DFT results

W3TiCN3 (space group No. 38) was studied in DFT-PBEsol, where its bulk modulus K equals 378 GPa.
Tl6Si5 (space group No. 167) was studied in PET-MAD-S 1.6 (machine-learned potential), where its bulk modulus K equals 46 GPa.
ordered Nb2In0.5Al0.5C (space group No. 187) was studied in MACE-MPA-0 (machine-learned potential), where its bulk modulus K equals 156 GPa.
Within DFT-PBEsol, MgCdZn2O4 (space group I-42m) is found to have a bulk modulus K of 128 GPa.
Within PET-OMAD-S (machine-learned potential), ordered Na0.5Li0.5GaS2 (space group No. 82) is found to have a bulk modulus K of 40 GPa.
Within PET-OMat-S (machine-learned potential), ordered Co2Hf0.5Zr0.5Ge2 (space group No. 65) is found to have a bulk modulus K of 161 GPa.
Ni2HfSi3 (space group No. 115) was studied in DFT-HSE06, where its bulk modulus K equals 158 GPa.
Sc3LuN2O3 (space group No. 8) was studied in DFT-PBEsol, where its bulk modulus K equals 148 GPa.
Within revPBE0, SnGeHfO6 (space group No. 149) is found to have a bulk modulus K of 211 GPa.
Ni2PdPtSi2 (space group No. 99) was studied in DFT-PBEsol, where its bulk modulus K equals 222 GPa.
Within DFT-HSE06, Sc3As2S (space group No. 71) is found to have a bulk modulus K of 97 GPa.
Within DFT-PBEsol, Zn2Pt3V (space group No. 123) is found to have a bulk modulus K of 218 GPa.